1. cobalt nickel silicide CoNi₃Si₈ (Pm3̄m, No. 221), -2.25% strain applied along the [110] axis: GGA-PBEsol bulk resistivity at room temperature 8.5 micro-ohm cm
2. hafnium palladium cobalt silicide HfPdCoSi₂ (I4̄m2, No. 119): GGA-PBEsol bulk resistivity at room temperature 20.9 micro-ohm cm
3. intermetallic Zr₂Nb (Cmcm, No. 63): GGA-PBEsol (remark: doubtful) bulk resistivity at room temperature 82.7 micro-ohm cm
4. intermetallic WAl (P4/nmm, No. 129): GGA-PBEsol bulk resistivity at room temperature 15.0 micro-ohm cm